First-principles data

Zr2Ir2CoNiAl2 (space group No. 115) was studied in r2SCAN, where its density of states within about 0.4 eV of the Fermi energy equals 0.447 states/eV per atom, its spin polarisation of the electronic states near the Fermi level equals 27.32 % and its maximum local spin moment equals 1.441 μ_B.
Within HSE06, the (010) surface of BaScCuSe3 (space group No. 11) (4.0 Å thick film) is found to have a calculated minimum direct energy gap of 3.091 eV.
Within PBEsol, a lithium-for-silicon substitution (site 1 of 3) in 6H-silicon carbide (space group No. 186) (substituted fraction x = 1/24) (remark: doubtful: the moment doesn't fit the electron count, so bands are partly filled on this k-mesh) is found to have a total magnetization of the cell of 0.884 μ_B and a maximum local spin moment of 0.165 μ_B.
Within HSE06, the (100) surface of SrPb2F6 (space group No. 71) (8.3 Å thick film) is found to have a calculated minimum direct energy gap of 5.962 eV.
InAlPSb (space group No. 156) was studied in HSE06, where its elastic constant C33 equals 131.8 GPa, its elastic constant C44 equals 26.33 GPa, its ν_VRH equals 0.272 and its estimated Vickers hardness (empirical correlation) equals 4.796 GPa.
Within r2SCAN, the (110) surface of bcc iron (space group No. 229) (5.9 Å thick film) is found to have a density of states within about 0.2 eV of the Fermi energy of 1.095 states/eV per atom, a spin polarisation of the electronic states near the Fermi level of -75.09 %, a maximum local spin moment of 2.965 μ_B and a μ_orb of the most magnetic element of 0.043 μ_B.
Within LAK, a neutral thallium-site vacancy in Pt5TlAs (space group No. 123) (28-atom supercell) is found to have a density of states within about 0.4 eV of the Fermi energy of 0.454 states/eV per atom.
A neutral In interstitial in Ag6InAl (space group R-3) (32-atom cell) was studied in HISS, where its density of states within about 0.4 eV of the Fermi energy equals 0.233 states/eV per atom.